{"compound": "Cd2YNbO6 (cadmium yttrium niobium oxide)", "space_group": "Cc", "system": "on the lattice of Mg2YNbO6", "method": "r2SCAN", "remark": "doubtful", "mh* (harmonic average over directions) [m_0]": 2.933}
{"compound": "TiCoGe (titanium cobalt germanide)", "space_group": "P-62m", "system": "+2.4% biaxial strain in the (11-20) plane", "experiment": "unstrained TiCoGe (Fe2P type, hexagonal, P-62m): a = 6.222, c = 3.727 Å (X-ray diffraction)", "method": "PBE", "length of lattice vector a [Å]": 6.252, "c lattice constant [Å]": 3.847, "density [g cm⁻³]": 7.024, "average nearest-neighbor distance [Å]": 2.475, "distance from cobalt to the closest atom in its first coordination shell [Å]": 2.375, "maximum first-shell bond length around cobalt [Å]": 3.073}
{"compound": "PbO (lead oxide)", "system": "2D sheet", "method": "AM05", "lowest zone-center optical phonon frequency (negative if imaginary) [cm⁻¹]": 78.41}
{"compound": "TbGaAs (terbium gallium arsenide)", "space_group": "P-6m2", "method": "LDA", "calculated VBM–CBM gap [eV]": 0.00}
{"compound": "TaTiC2 (tantalum titanium carbide)", "space_group": "P4/mmm", "method": "PBE", "V/N [Å³/atom]": 10.8}
{"compound": "AgLi3H8N4", "space_group": "I-4", "system": "+1.5% biaxial strain in the (001) plane", "method": "AM05", "remark": "doubtful", "mh* (harmonic average over directions) [m_0]": 2.551}
{"compound": "In3Al2P3As2", "space_group": "Cm", "system": "+1.5% biaxial strain in the (001) plane, other dimensions held", "method": "PBEsol", "mh* (harmonic average over directions) [m_0]": 0.159, "energy difference ΔE with respect to the unstrained lattice [meV atom⁻¹]": 5.200, "average of the two in-plane principal stresses (tension taken as positive) [GPa]": 2.250}
{"compound": "D022 TiAl3", "space_group": "I4/mmm", "method": "PBE", "V/N [Å³/atom]": 15.9}